{"compound": "adsorbate-free Mo(110)", "system": "surface Mo atom (bonded to 10 Mo, and to N of the adsorbate; 0.1 Å above the adsorbate-free surface's top heavy atom) beside reacted SiMe3(NMe2) (split into C4H12NSi (on Mo) and CH3 (on Mo)), θ = 0.89 nm⁻²", "method": "r2SCAN on r2SCAN+rVV10 geometries", "remark": "other products may be lower", "Q_Bader of Mo (ground state) [e]": 0.23, "final-state Bader charge of Mo, including the core-hole charge [e]": -0.23}